Calculated properties

BaPdIn (space group C2/m), (010) surface, 4.7 Å film | r2SCAN+SOC (remark: doubtful: it includes the strain energy of another functional's geometry) | surface energy 0.78 J/m²
WAs2 (space group Cmc21), (010) surface, 5.9 Å film | r²SCAN | surface energy 0.94 J/m²
Au4Si (space group I-42m), (110) surface, 4.0 Å film | HSE (remark: doubtful: it includes the strain energy of another functional's geometry) | surface energy 0.83 J/m²
monoclinic indium selenide (In₃Se₄) (space group C2/m, monoclinic), (010)-oriented surface, 9.9-Å-thick slab | GGA-PBEsol | surface energy 0.38 J/m²
(112̄0)-oriented trigonal KMgSbCl₆ surface (space group P312, trigonal), 6.7-Å-thick slab | HSE | surface energy 0.09 J/m²
PbCd3S4 (space group Cm), (010) surface, 8.4 Å film | LDA (remark: doubtful: it includes the strain energy of another functional's geometry) | surface energy 0.42 J/m²
Cd3Se2Te (space group Cc), (010) surface, 7.6 Å film | HSE | surface energy 0.24 J/m²
(110)-oriented cubic caesium silver iron chloride surface (space group Fm3̄m, cubic), 10.7-Å-thick slab | GGA-PBEsol (remark: not the ground state) | surface energy 0.20 J/m²
Y2Sc3GaN6 (space group C2/m), (100) surface, 13.7 Å film | HSE | surface energy 0.87 J/m²
(110)-oriented tetragonal Zr₄CN surface (space group I4₁md, tetragonal), 10.8-Å-thick slab | GGA-PBEsol | surface energy 2.54 J/m²
hexagonal yttrium rhodium silicide (Y₂Rh₃Si) (space group P6₃/mmc, hexagonal), (101̄0)-oriented surface, 4.7-Å-thick slab | SG4 (remark: doubtful: it includes the strain energy of another functional's geometry) | surface energy 1.90 J/m²
monoclinic hafnium palladium silicide (Hf₂PdSi₂) (space group C2/m, monoclinic), (100)-oriented surface, 4.5-Å-thick slab | HSE (remark: doubtful: it includes the strain energy of another functional's geometry) | surface energy 2.24 J/m²